Calculated properties

| crystal | space group | case | functional | remark | result |
|---|---|---|---|---|---|
| sapphire (alumina) | - | Al-site vacancy (V_Al), charge +2, spin 3/2, about C1 symmetry, nucleus: Al with 6 O at 1.82 to 1.99 Å, 1.94 Å from the atom with the most spin | DD-PBE0 on HSE06 geometries | a lower, rearranged state exists; the state is in doubt | e²qQ/h of ²⁷Al 3.32 MHz; net spin within the atom's Voronoi cell -0.007 electrons |
| wurtzite AlN | P63mc | Si on N's site, charge +2, spin 3/2, about C3v symmetry, nucleus: Al with 4 N at 1.85 to 1.94 Å and 1 Al at 2.61 Å, 4.6 Å from the atom with the most spin, mean of 3 alike | PBEsol on HSE06 geometries | the sign means little, as η is near 1 | e²qQ/h of ²⁷Al -7.77 MHz |